TaN (P-6m2), cleavage through a sheet of Cu on Ta sites in the (10-10) plane, WC-type structure, 2.95 Cu per nm² or 1 per 4 primitive cells of the plane, neutral cell, cut between atomic planes 1.70 Å apart, with N outermost on one side and Ta on the other by PBEsol on rescaled r2SCAN geometries (remark: not checked against measurements; may be of another magnetic state; the clean faces are a reconstruction, which may need heat to form) → change in the relaxed work of separation per Cu atom (its segregation energy from the crystal to the new surface, negative if it embrittles) -0.33 eV, relative change in the relaxed work of separation (from the pure crystal's) -3.7 %, relaxed work of separation (both faces together) 4.04 J/m²
NTi (Fm-3m, no. 225), decohesion at a (100) layer of copper atoms substituting for titanium, 2.79 Cu per nm² or 1 per 4 primitive cells of the plane, neutral cell, cut between atomic planes 2.12 Å apart, with Ti and N outermost on both sides by PBEsol on rescaled r2SCAN geometries (remark: not checked against measurements) → change in the relaxed work of separation per Cu atom (its segregation energy from the crystal to the new surface, negative if it embrittles) -0.49 eV, relative change in the relaxed work of separation (from the pure crystal's) -7.5 %, relaxed work of separation (both faces together) 2.76 J/m²